Simulation summary

- Cl$_8$KMg$_2$Rb$_3$ (P$\bar{3}$m1): HSE06 hybrid DFT calculated least direct gap 6.23 eV, calculated band gap with spin-orbit coupling 6.19 eV
- As$_2$K$_4$Ni (R$\bar{3}$m): r2SCAN+rVV10 bulk modulus 18 GPa
- orthorhombic perovskite barium hafnium sulfide: r2SCAN meta-GGA electron density of states mass 0.70 m_e, effective density of conduction states at 300 K 1.5e+19 per cm³, distance to the next conduction band 0.08 eV, hole mass 0.75 m_e, hole density of states mass 0.84 m_e, effective density of valence states at 300 K 1.9e+19 per cm³
- CaLaPd$_{10}$ (Pmmm): r2SCAN meta-GGA shear modulus 49.9 GPa, Young's modulus 133 GPa, Poisson ratio 0.33, density 9.47 g/cm³, hydrostatic bulk modulus 133 GPa, universal anisotropy index 0.07